## NH<sub>3</sub>-mediated Zr–O bond scission in the ZrO<sub>2</sub> model cluster Zr(OH)<sub>3</sub>-OZr(OH)<sub>3</sub> in water, 3 additional explicit waters, etchant concentration 1 mol/L, via initial coordination of the entering group to the metal
ωB97M-V/SMD//B3LYP-D4 results
remark: this method missed its lab check; the metal has fewer neighbors than in many solids, so may react far more easily than its film; the metal may hold too few waters; ωB97M-V's barriers on metals are below measured ones; forms with a further bridge, which can be much lower, were left out
Gibbs energy barrier at 25 °C (largest rise from the reactants or any minimum reached first): 66.0 kJ/mol
log10 of the Eyring rate per bond in s⁻¹ (25 °C, 1 mol/L of etchant): 1.2

## H-covered Si(001)-2×1 with unrebonded SB steps, reaction H* + H* → H2(g) (recombinative desorption) at two neighbouring atoms of a step's edge (Si-H and Ge-H), 4.73 nm² cell
transition-state theory on r²SCAN+rVV10 results
remark: this method missed its lab check on barriers; a spin crossing wasn't calculated; a state with two lone dangling bonds may have a lower, spin-polarized form
log10 of the rate constant of crossing the barrier in s⁻¹ (400 °C): -2.2
log10 of the rate constant of crossing the barrier in s⁻¹ (600 °C): 1.6
log10 of the rate constant of crossing the barrier in s⁻¹ (800 °C): 4.0
log10 of the rate constant of crossing the barrier in s⁻¹ (1000 °C): 5.6

## alpha-quartz SiO2 [P3221], B on Si's site next to interstitial F, charge -1, spin 1/2, about C1 symmetry, nucleus: Si with 1 F at 1.64 Å and 4 O at 1.64 to 1.85 Å, 1.66 Å from the atom with the most spin
HSE06 results
remark: the isotropic part lacks core polarization
principal ²⁹Si hyperfine value (smallest in size): 52.9 MHz
principal ²⁹Si hyperfine value (middle in size): 58.9 MHz
principal ²⁹Si hyperfine value (largest in size): 60.1 MHz

## hydroxylated wurtzite ZnO(0001) with 5.6 bridging OH per nm², after replacing 3.7 OH per nm² by Br, removal of one surface atom as ZnBr2(g), surface area of 1.08 nm² per cell
rev-vdW-DF2//r²SCAN+rVV10 results
remark: not checked against measurements; an upper bound; the polar slab has an unscreened field
removal energy (at the easiest site found, with any ligands taken from the surface): 3.68 eV

## FeSi-type ZrSb, r²SCAN geometry
r²SCAN+SOC + Boltzmann transport with a constant relaxation time results
remark: the same calculation in r2SCAN missed its lab check on Hall coefficients for a constant mean free path; the mean Hall coefficient's sign depends on the scattering that is assumed
ordinary weak-field Hall coefficient at 295 K (negative if electron-like): -1.06 ×10⁻¹⁰ m³/C

## amorphous In-Ga-Zn oxide (In:Ga:Zn = 5:1:6), O atom (bonded to 2 In and 1 Zn; 3.53 Å from the defect) at an O vacancy (charge 0; the missing O was bonded to 2 In and 2 Zn; nearest metals In at 1.6 Å, Zn at 1.8 Å, Zn at 2.1 Å, In at 2.3 Å and Ga at 3.7 Å)
r²SCAN results
remark: not checked against measurements; a learned potential made the glass; with the core hole its sign may differ
initial-state O 1s binding-energy shift (relative to its element's mean in the defect-free film): -0.30 eV
initial-state O 1s binding-energy shift (relative to the same atom without the defect): -0.04 eV

## Si₂Ge-back-bonded Ge dangling bond near the interface of SiO<sub>2</sub> with strain-free Si<sub>0.5</sub>Ge<sub>0.5</sub>(001), at a depth of 1.4 Å in the Si<sub>0.5</sub>Ge<sub>0.5</sub> from interface 1
HSE06 results
remark: one site in one model; this method failed its lab check on Si and SiC
transition level above valence band of Si0.5Ge0.5 (+1/0): 0.03 eV
transition level above valence band of Si0.5Ge0.5 (0/-1): 0.61 eV

## a 6-atom Ni cluster on a free monolayer of MoS2, with one top S in 16 missing, lowest flat-lying form
r²SCAN+rVV10 results
remark: the flat form isn't level
shortest Ni-Ni distance within the cluster: 2.34 Å
shortest distance to a surface S atom: 2.07 Å
net Bader charge on the cluster: 1.13 e
net Hirshfeld spin moment on the cluster: 1.1 μB
adhesion energy against the free cluster frozen in this shape (positive if bound): 11.26 eV

## bare Ru(0001) surface, N atom (in C2H6N; bonded to 2 C, and to 2 Ru of the surface) of the adsorbed product of the step SiMe3(NMe2) → SiMe3* + NMe2*, θ = 0.99 nm⁻²
PBEsol ΔSCF on r²SCAN+rVV10 geometries results
remark: its lab check passed, but had no case like this; the product may have lower forms
core-level N 1s binding energy (from the Fermi level, calibrated to one measured line): 398.63 eV

## ordered Sc<sub>0.125</sub>Al<sub>0.875</sub>N [Cm], substitutional Ge impurity at the Al site, alloy with ordered site occupancy, 2a crystallographic site with 4 adjacent nitrogen atoms, 1.91 Å away on average, μ<sub>i</sub> set to the energy per atom of each pure element
r²SCAN with HSE06 band edges results
remark: not checked against measurements
formation energy with Fermi level in mid gap: 2.87 eV
most stable charge with Fermi level in mid gap: 1 e

## amorphous Ga-Zn oxide (Ga:Zn = 1:2), O atom (neighbours Ga at 1.86 Å (which has 4 O), Zn at 1.97 Å (4 O), Zn at 2.01 Å (4 O), Zn at 2.34 Å (4 O); 1.54 Å from the defect) at an O vacancy (charge +2; the missing O was bonded to 2 Ga and 2 Zn; nearest metals Zn at 1.6 Å, Zn at 2.1 Å, Ga at 2.4 Å, Ga at 2.9 Å and Zn at 3.1 Å)
r²SCAN results
remark: such values missed their lab check; a learned potential made the glass; includes a lasting rearrangement of the glass
quadrupole coupling C_Q of ¹⁷O: 4.23 MHz
field-gradient asymmetry η: 0.49

## HfO<sub>2</sub>:Nd (Pca2₁, 6.25% cation-site substitution, 1.56% of O sites vacant for charge balance), fully relaxed, one Hf<sub>30</sub>Nd<sub>2</sub>O<sub>63</sub> special quasirandom structure (SQS), single-domain, x_1 along the long axis and x_3 along P, with P referenced to fluorite
PBEsol results
remark: not checked against measurements
elastic constant C11: 359 GPa
elastic constant C22: 369 GPa
elastic constant C33: 365 GPa
elastic constant C23: 124 GPa
elastic constant C13: 113 GPa
elastic constant C12: 143 GPa

## bare Mo(110), reaction Ru(EtCp)2 → Ru(EtCp)* + EtCp* (Ru(EtCp)2 = bis(ethylcyclopentadienyl)ruthenium) at a full inhibitor layer of butanethiol (bound by BuSH → C4H9S* + ½ H2; 5.9 per nm²), 1.54 nm² cell, gas at 10 Pa
transition-state theory on optB88-vdW//r²SCAN+rVV10 results
remark: not checked against measurements; from a constrained structure, not a true saddle; the inhibitors move aside, over an unknown barrier; with estimated vibrations
log10 of the rate constant of the reaction from the adsorbed state in s⁻¹ (250 °C): -68.0

## ZrO<sub>2</sub> doped with 12.5% Nb (cation-site basis) in the polar orthorhombic Pca2_1 phase, with 3.12% cation vacancies (cation-site basis) as charge compensation, zero external stress, random alloy modelled by one Zr<sub>27</sub>Nb<sub>4</sub>O<sub>64</sub> SQS
PBEsol results
mean static permittivity (at fixed strain): 28.9
static permittivity along the long axis a (at fixed strain): 24.5
static permittivity along b (at fixed strain): 29.8
static permittivity along the polar axis c (at fixed strain): 32.5

## a-In-Zn-O (cation ratio In:Zn = 1:1), O atom (bonded to 1 In and 2 Zn; to 1 In and 3 Zn without the defect; 2.75 Å from the defect) at interstitial H (charge -1; as H on metal; nearest metals Zn at 1.6 Å, In at 1.9 Å, Zn at 2.4 Å, Zn at 2.7 Å and In at 2.8 Å)
HSE06 on r²SCAN geometries results
remark: such values missed their lab check; a learned potential made the glass; usually not the lowest form at this charge
quadrupole coupling C_Q of ¹⁷O: -4.09 MHz

## 4H-SiC, interstitial N atom
r²SCAN with HSE06 band edges results
remark: a lower state may be missing; the host's gap may be too narrow
transition level above valence band (+1/0): 1.00 eV
transition level below conduction band (+1/0): 2.14 eV
transition level above valence band (0/-1): 2.24 eV
transition level below conduction band (0/-1): 0.90 eV